Computed values

The reaction OH(surface) + 1/2 Cl2(g) → Cl(surface) + 1/2 O2(g) + 1/2 H2(g) on α-cristobalite SiO2(101) with 4.9 single silanols per nm², after replacing 4.9 OH per nm² by Cl (1.63 nm² cell) was studied in rev-vdW-DF2//r²SCAN+rVV10 (remark: not checked against measurements), where its cumulative average reaction energy up to this coverage, starting from zero equals 1.74 eV.
Within harmonic transition-state theory on rev-vdW-DF2, the reaction cyclo[C(CH3)CH2CH2CHCH]* → MeCpH* + H* on Rh(111) (MeCpH: 1-methylcyclopentadiene) (remark: this method missed its lab check on barriers; the saddle is mainly another motion than the bond's breaking) is found to have a log₁₀ of the forward rate constant k_f (s⁻¹) at 200 °C of 8.9, a log₁₀ of the forward rate constant k_f (s⁻¹) at 300 °C of 9.6, a log₁₀ of the forward rate constant k_f (s⁻¹) at 400 °C of 10.0 and a log10(k_rev/s⁻¹) at 300 °C, per site at unit coverages of 5.1.
the reaction ZnCl* → Zn* + Cl* on Ir(111) was studied in RPBE//rev-vdW-DF2, where its activation barrier relative to the adsorbed reactant equals 0.88 eV.
Within r²SCAN on HSE06 geometries, a vacancy–O defect pair (Vac_Si–O_N) in sinoite (disilicon dinitride oxide) (charge 0, spin 1/2, about C1 symmetry, nucleus: Si with 2 O at 1.66 to 1.78 Å and 3 N at 1.81 to 1.94 Å, part of the defect, 1.93 Å from the atom with the most spin) (remark: the isotropic part lacks core polarization) is found to have a ²⁹Si isotropic hyperfine coupling constant of 13.2 MHz and an anisotropic ²⁹Si hyperfine constant b (A∥ = a + 2b) of -0.92 MHz.
the reaction 0.04255 W(s) + WO2Cl2(g) → 0.03191 W17O47(s) + 1/2 WOCl4(g) was studied in rev-vdW-DF2 (remark: this method missed its lab check, putting depositions too far uphill), where its ΔE_el for the reaction equals -0.89 eV, its free energy of reaction, ΔG_r, at 200 °C and a partial pressure of 1 bar for each gas equals -0.32 eV, its free energy of reaction, ΔG_r, at 300 °C and a partial pressure of 1 bar for each gas equals -0.20 eV and its free energy of reaction, ΔG_r, at 400 °C and a partial pressure of 1 bar for each gas equals -0.09 eV.
A Zn atom (bonded to 4 O at 1.87 to 2.11 Å; 4.0 Å from the defect's centre; 1.3 Å into the amorphous HfO2 from the interface) at an O vacancy with added F (charge +1; 0.8 Å into the amorphous InGaZnO4 from the interface) in a stack of amorphous HfO2 on amorphous InGaZnO4 was studied in PBEsol ΔSCF on HSE06 geometries (remark: atoms' shifts narrowly missed their lab check; one small model of the interface; includes a wider rearrangement of the stack; atoms move off their sites), where its Zn 2p CLS vs. the same atom with the defect absent equals 0.26 eV, its initial-state Zn 2p binding energy shift relative to the same atom in the defect-free structure equals 0.42 eV and its final-state component of the Zn 2p CLS vs. the same atom in the defect-free cell equals -0.16 eV.
Within harmonic transition-state theory on optB88-vdW//rev-vdW-DF2, the reaction CH3CHCHC* → CH3CCHC* + H* on Al/Ir-terminated IrAl(110) (remark: the same calculation in rev-vdW-DF2 missed its lab check on barriers) is found to have a log₁₀ of the forward rate constant k_f (s⁻¹) at 200 °C of 3.9, a log₁₀ of the forward rate constant k_f (s⁻¹) at 300 °C of 5.6, a log₁₀ of the forward rate constant k_f (s⁻¹) at 400 °C of 6.8 and a log10(k_rev/s⁻¹) at 300 °C, per site at unit coverages of 4.0.
Within r²SCAN+rVV10, wurtzite AlN with Yb on 4.17% of the cation sites (stress-free, one quasi-random Al46Yb2N48 cell) is found to have a cell volume per cation of 21.20 Å3, a ratio of lattice constants c/a of 1.597 and a mean u parameter of 0.3825.
Within HSE06 on r²SCAN geometries, an In atom (bonded to 5 O; 2.68 Å from the defect) at an O vacancy (charge +2; the missing O was bonded to 2 In, 1 Ga and 1 Zn; nearest metals Zn at 1.8 Å, Ga at 2.5 Å, In at 2.6 Å, In at 2.7 Å and Zn at 3.5 Å) in amorphous InGaZnO_x (In/Ga/Zn molar ratio 4/2/3) (remark: such values missed their lab check, which had only other elements; a learned potential made the glass; the structure isn't a minimum in HSE06) is found to have a quadrupole coupling constant C_Q of ¹¹⁵In of 358 MHz.
A Cl interstitial (Cl_i) in trinickel aluminide [Pm-3m] (another low site, Cl next to 6 Ni, host Ni displaced off the lattice sites, 1.21 Å from the nearest ideal Ni site) was studied in PBEsol on rescaled r²SCAN geometries (remark: not checked against measurements; run without spin, though r2SCAN would give the crystal moments; the small cell strains the interstitial, raising its energy), where its ZPE-uncorrected site energy measured from the r2SCAN-preferred chlorine site (6-fold coordinated by nickel) equals 0.01 eV.
Within ωB97M-V//ωB97X-D3(BJ), the loss of SH from HSCH2CH2SH to give CH2CH2SH in the gas phase (parent molecule: 1,2-ethanedithiol) (remark: not checked against measurements) is found to have a bond cleavage energy at 0 K of 3.14 eV.
PbNbS2 [P63/mmc] (r2SCAN structure) was studied in DFT-r2SCAN, where its ρ₀λ product along a (constant mean free path approximation) equals 18.5 ×10⁻¹⁶ Ω m², its product of bulk resistivity and electron mean free path for current along c, with constant mean free path equals 52.5 ×10⁻¹⁶ Ω m² and its resistivity times electron mean free path (same λ for all states, from the directional mean of the conductivity) equals 23.6 ×10⁻¹⁶ Ω m².
Within r²SCAN-D4//ωB97X-D3(BJ), the gas-phase dissociative ionization e⁻ + PhOMe → OPh⁺ + CH3 + 2 e⁻ (parent molecule: anisole) is found to have a thermochemical reaction threshold ΔE(0 K) of 11.17 eV.
pristine rutile TiO2(110) after adsorption of 0.9 HCl/nm² (1.15 nm² cell) was studied in r²SCAN+rVV10 (remark: from a provisional projection; sensitive to the slab's thickness), where its pre-modification mean ICOHP of the back bonds to Ti that survive, at surface O that becomes bonded to 1 added H equals -6.06 eV and its mean ICOHP of the intact O–Ti back bonds after modification, for surface O bonded to 1 added H equals -3.63 eV.
Within RPBE ΔSCF on r²SCAN+rVV10 geometries, a Ru atom (in O3Ru; bonded to 3 O, and to 2 Cu of the surface) of the adsorbed product of the step RuO4 → RuO3* + O* on bare Cu(111) slab (coverage 1.14 per nm²) (remark: its lab check passed, but had no case like this; its calibration, in a metal, may not carry over; the product may have lower forms; less sure for a transition metal in a compound) is found to have a BE(Ru 3d5/2) relative to the Fermi edge with single-line experimental calibration of 281.10 eV.
The reaction O-H* + Hf(NMe2)4 → O-Hf(NMe2)3* + HNMe2 (Hf(NMe2)4 = tetrakis(dimethylamido)hafnium) at a full inhibitor layer of butanethiol (bound by BuSH + OH* → C4H9S* + H2O; 4.1 per nm²), less one molecule per cell, on amorphous MoO3 with 4.1 OH/nm² (model of the native oxide on Mo) (1.46 nm² cell, gas at 10 Pa) was studied in transition-state theory on rev-vdW-DF2//r²SCAN+rVV10 (remark: not checked against measurements; an upper limit; one patch of a glass that a learned potential made; with estimated vibrations), where its Arrhenius activation energy for desorption of the gaseous product at 250 °C equals 0.98 eV, its base-10 logarithm of the product desorption rate constant in s⁻¹ at 250 °C equals 9.4 and its log10 of the reaction probability per impingement at T = 250 °C equals 0.0.